Simulation summary

Calculations on a Ga atom (bonded to 4 O; 3.25 Å from the defect) at interstitial H (charge -1; as a hydroxyl; nearest metals Ga at 2.6 Å, Zn at 2.6 Å, Zn at 2.7 Å, In at 3.0 Å and Ga at 3.2 Å) in am-InGaZnO4 with r2SCAN (remark: not checked against measurements; a learned potential made the glass; it may ionize in a larger cell; metals trap two of the electrons, and in HSE06 such forms are almost never as stable as charge +1; includes a lasting rearrangement of the glass; without the cell's charged background, about 0.2 eV higher per unit of positive charge; with the core hole its sign may differ) yield an initial-state Ga 1s core-level shift (CLS) from the mean Ga binding energy in the defect-free film of -0.06 eV and an initial-state Ga 1s core-level binding energy shift relative to the same atom in the defect-free structure of 0.08 eV.